Simulation summary

NbMoRu in P4/nmm
functional: MS-B86bl
density of states within about 0.2 eV of the Fermi level: 0.700 states/eV per atom

ordered In0.5Ga0.5Bi in Pmm2, using the InGaSb2 cell parameters
functional: PBEsol+D3(BJ)
density of states within about 0.2 eV of the Fermi level: 0.402 states/eV per atom
mean Fermi velocity: 10.08 10⁵ m/s

1T-platinum diselenide, uniaxial strain ∥ [11-20]: +1.5%
functional: HSE12s+SOC
density of states within about 0.2 eV of the Fermi level: 0.098 states/eV per atom

BaRhGeSi2 in I4mm
functional: r²SCAN
density of states within about 0.2 eV of the Fermi level: 0.391 states/eV per atom
Drude plasma energy (mean over directions): 3.958 eV
Drude plasma energy (in the basal plane): 3.957 eV
Drude plasma energy (along c): 3.961 eV
resistivity times mean free path, ρλ (mean over directions): 19.14 10⁻¹⁶ Ω m²
resistivity times mean free path, ρλ (in the basal plane): 18.48 10⁻¹⁶ Ω m²

GaGeTi4 in P4/mmm, using the V4GaGe cell parameters
functional: SCAN+rVV10
density of states within about 0.2 eV of the Fermi level: 0.617 states/eV per atom

Mg3Se5Sn2 in R-3m, using the Mg3Zn2Se5 cell parameters
functional: SOGGA
density of states within about 0.2 eV of the Fermi level: 0.049 states/eV per atom

AuCu4 in I4/m
functional: WC
density of states within about 0.2 eV of the Fermi level: 0.300 states/eV per atom

Ag2InZn in R3m
functional: LAK
density of states within about 0.2 eV of the Fermi level: 0.306 states/eV per atom
mean Fermi velocity: 11.23 10⁵ m/s

Ti3Cu2Zn in P4/mmm
functional: DFT-LDA
density of states within about 0.2 eV of the Fermi level: 1.295 states/eV per atom
spin polarisation near the Fermi level: -5.77 %
largest spin moment on one atom: 0.505 μB

AgAu2Sn in P4/mmm
functional: DFT-LDA
density of states within about 0.2 eV of the Fermi level: 0.277 states/eV per atom
mean Fermi velocity: 10.04 10⁵ m/s

N2TaW in Cmc2_1
functional: BEEF-vdW
density of states within about 0.2 eV of the Fermi level: 0.450 states/eV per atom

As2BGa3N2 in Cm
functional: PBEsol+D3(BJ)
density of states within about 0.2 eV of the Fermi level: 0.068 states/eV per atom

C4SiTaTi2 in P3m1
functional: AM05
density of states within about 0.2 eV of the Fermi level: 0.290 states/eV per atom

Ag4AuZr in P6/mmm, using the ZrAuZn4 cell parameters
functional: r2SCAN+SOC
density of states within about 0.2 eV of the Fermi level: 0.468 states/eV per atom

HfIr2TiY in I-4m2
functional: r²SCAN
density of states within about 0.2 eV of the Fermi level: 0.874 states/eV per atom
Drude plasma energy (mean over directions): 3.027 eV
Drude plasma energy (in the basal plane): 3.001 eV
Drude plasma energy (along c): 3.078 eV
resistivity times mean free path, ρλ (mean over directions): 16.68 10⁻¹⁶ Ω m²
resistivity times mean free path, ρλ (in the basal plane): 16.65 10⁻¹⁶ Ω m²

In2SeY2 in R-3m
functional: BLYP
density of states within about 0.2 eV of the Fermi level: 0.254 states/eV per atom

CuHfIr in Cmcm
functional: r²SCAN
density of states within about 0.2 eV of the Fermi level: 0.545 states/eV per atom

LaPtSi3 in I4mm, using the LaPtGe3 cell parameters
functional: rev-vdW-DF2
density of states within about 0.2 eV of the Fermi level: 0.299 states/eV per atom

NY2 in R-3m
functional: vdW-DF-cx
density of states within about 0.2 eV of the Fermi level: 1.045 states/eV per atom

CrHf2Mn3 in R-3m, uniaxial strain ∥ [1-100]: -1.5%
functional: r2SCAN+rVV10
remark: doubtful
density of states within about 0.2 eV of the Fermi level: 0.600 states/eV per atom
spin polarisation near the Fermi level: 5.27 %
largest spin moment on one atom: 2.686 μB

AlCCo2Fe in P4/mmm, under biaxial strain of +2% in the (100) plane
functional: r²SCAN
density of states within about 0.2 eV of the Fermi level: 0.472 states/eV per atom
spin polarisation near the Fermi level: -27.75 %
largest spin moment on one atom: 2.252 μB
energy relative to the unstrained cell: 11.01 meV/atom
mean in-plane stress, positive in tension: 7.939 GPa

CuNiTe in F-43m, pressure: 15 GPa
functional: DFT-LDA
density of states within about 0.2 eV of the Fermi level: 0.409 states/eV per atom
mean Fermi velocity: 7.344 10⁵ m/s

AlCa3Mg2 in P4/mmm
functional: DFT-LDA
density of states within about 0.2 eV of the Fermi level: 0.709 states/eV per atom

AgHgSr2 in Amm2
functional: r²SCAN
density of states within about 0.2 eV of the Fermi level: 0.665 states/eV per atom
mean Fermi velocity: 4.365 10⁵ m/s